Calculated properties

Crystal  Symmetry  Method  Result
monoclinic CrSiS$_{3}$  C2/m  r2SCAN+rVV10  energy of exfoliation 20.0 meV/Å^2
orthorhombic Zr$_{2}$TiS$_{3}$Cl$_{3}$  Pmmn  r2SCAN+rVV10  energy of exfoliation 17.2 meV/Å^2
beta-GaSe  P63/mmc  vdW-DF-cx  energy of exfoliation 17.1 meV/Å^2
HfNbBi2  P4mm  r2SCAN+D4  energy of exfoliation 21.6 meV/Å^2; E$_{exf}$ (no vdW term) 9.4 meV/Å^2
α-GeS  -  r2SCAN+D4  energy of exfoliation 26.9 meV/Å^2